compound & case & method & remark & share of the conduction band edge on Ce [%] & spin splitting of the conduction band edge (minority minus majority) [eV] \\
\hline
Ce-doped In2O3 (Ia-3, 9.5×10²⁰ cm⁻³, 3.12% of In sites substituted) & periodically repeated neutral dopants, site with 6 O neighbors and point symmetry 2, r2SCAN lattice constants of the pristine host, no SOC & LAK on r²SCAN geometries & not checked against measurements; another form is close in energy, and other methods may prefer it; dopant states pin the Fermi level, so the carrier count is an estimate & 0.4 & 0.001 \\